At the PBEsol level, orthorhombic CuBSTe (I212121) shows a mean atomic volume of 17.1 Å^3/atom.
At the r²SCAN level, tetragonal Zr5NiPt2 (P-4m2) shows a mean atomic volume of 18.7 Å^3/atom.
At the PBEsol level, orthorhombic Sc3Mn2CuPb3 (Amm2) shows a mean atomic volume of 20.0 Å^3/atom.
At the r²SCAN level, rhombohedral Co2NiCu2 (R-3m) shows a mean atomic volume of 11.0 Å^3/atom.
According to PBEsol, monoclinic LaZn4Ga2 (P2/m) has a mean atomic volume of 17.5 Å^3/atom.
According to rVV10, monoclinic PdSnSe3 (P21/m) has a mean atomic volume of 24.3 Å^3/atom.
At the MACE-MPA-0 (machine-learned potential) level, CoAl12 (Im-3) shows a mean atomic volume of 15.9 Å^3/atom.
At the HSE06 level, tetragonal Y4Cd2MgZnAs4O4 (I-42m) shows a mean atomic volume of 18.4 Å^3/atom.